Computed values

Task: estimate the rVV10 result for trigonal ZrSn3Se8 (P-3m1) (+1.5% (0001) biaxial strain, out-of-plane dimension fixed).
Answer: ⟨d_NN⟩ 2.784 Å, shortest center-to-vertex distance in the Se coordination polyhedron 2.756 Å and distance from Se to its farthest first-shell neighbor 2.794 Å

Task: estimate the PBEsol result for rhombohedral NiAl6 (R-3m) (-3.6% (0001) biaxial strain, out-of-plane dimension fixed).
Answer: ⟨d_NN⟩ 2.593 Å, shortest center-to-vertex distance in the Al coordination polyhedron 2.432 Å and distance from Al to its farthest first-shell neighbor 2.821 Å

Q: What does r2SCAN give for B4 MgO (using the ZnO cell parameters)?
A: The ⟨d_NN⟩ is 1.971 Å and the mean distance between the magnesium site and the 4 closest atoms is 1.976 Å.

Task: estimate the PBE result for orthorhombic Ba2ZrTiO6 (Pmm2) (using the Pb2ZrTiO6 cell parameters).
Answer: ⟨d_NN⟩ 2.173 Å and mean first-shell distance ⟨R⟩ for the Ba site 2.868 Å

Task: estimate the PBE result for a sheet of Hf4PtS8TeSe (+2.25% biaxial strain in its plane).
Answer: ⟨d_NN⟩ 2.548 Å, thickness between the outermost atoms 3.497 Å, shortest center-to-vertex distance in the Se coordination polyhedron 2.660 Å and distance from Se to its farthest first-shell neighbor 2.737 Å

Task: estimate the LDA result for monoclinic Na3Pb2 (C2/m) ([001], [010] shear strain component = +3%).
Answer: ⟨d_NN⟩ 3.236 Å, shortest center-to-vertex distance in the Pb coordination polyhedron 3.218 Å and distance from Pb to its farthest first-shell neighbor 3.543 Å

Task: estimate the PBE result for a 2D sheet of GeSb2Te4 (in-plane ε_xx = ε_yy = +1%).
Answer: ⟨d_NN⟩ 2.994 Å, thickness between the outermost atoms 11.04 Å, shortest center-to-vertex distance in the Te coordination polyhedron 2.846 Å and distance from Te to its farthest first-shell neighbor 3.316 Å

Q: What does PBE give for InGa6Sb7 (R3m) (+2% uniaxial strain along [11-20], other dimensions held)?
A: The ⟨d_NN⟩ is 2.712 Å, the shortest center-to-vertex distance in the Ga coordination polyhedron is 2.698 Å and the distance from Ga to its farthest first-shell neighbor is 2.737 Å.

Task: estimate the PBE result for cubic SrSnO3 (uniaxially strained by +2% along [111], zero transverse strain).
Answer: ⟨d_NN⟩ 2.237 Å, shortest center-to-vertex distance in the Sr coordination polyhedron 2.908 Å and distance from Sr to its farthest first-shell neighbor 2.946 Å

Q: What does PBEsol give for tetragonal LuAu2B2C (I4/mmm) (using the LuNi2B2C cell parameters)?
A: The ⟨d_NN⟩ is 1.794 Å and the mean distance between the gold site and the 4 closest atoms is 2.127 Å.

Task: estimate the rev-vdW-DF2 result for Re4Se3Te5 (P3m1) (on the lattice of W4Se3Te5).
Answer: ⟨d_NN⟩ 2.623 Å and mean distance between the rhenium site and the 6 closest atoms 2.650 Å

Task: estimate the PBEsol result for Pb2HfSnO6 (P4/m) (-2.25% biaxial strain in the (001) plane, other dimensions held).
Answer: ⟨d_NN⟩ 2.142 Å, shortest center-to-vertex distance in the O coordination polyhedron 2.009 Å and distance from O to its farthest first-shell neighbor 2.081 Å